Computed values

Compound	System	Theory	Remark	Activation energy for migration [eV]	Migration volume (positive if pressure raises the barrier) [Å³]	Biaxial strain sensitivity of the activation energy for migration, (001) plane, tension positive, signed minimum over orientations [meV/%]	Biaxial strain sensitivity of the activation energy for migration, (001) plane, tension positive, signed maximum over orientations [meV/%]	Lower limit over orientations of the slope of hopping barrier versus tensile strain, uniaxial loading along [110] [meV/%]	Largest (most positive) strain coefficient of the migration energy among orientations, under uniaxial tension along [110] [meV/%]
cubic In<sub>2</sub>O<sub>3</sub>	migration of the Li interstitial, path: the lowest for long-range travel, charge +1	HSE	not checked against measurements	0.49	-0.8	0	16	-32	43